First-principles data

| Compound | System | Functional | Remark | ⁹¹Zr isotropic hyperfine coupling constant [MHz] |
|---|---|---|---|---|
| monoclinic ZrO₂ | N_O center, charge +2, spin 1/2, on the O site with 3 Zr at a mean 2.09 Å, about C1 symmetry, nucleus: Zr with 7 O at 2.07 to 2.30 Å, 3.13 Å from the atom with the most spin | r²SCAN on HSE06 geometries | the isotropic part is numerically unsure by about 3 MHz; the isotropic part lacks core polarization; in a test radical the isotropic part was over 25% off the all-electron value | -12.3 |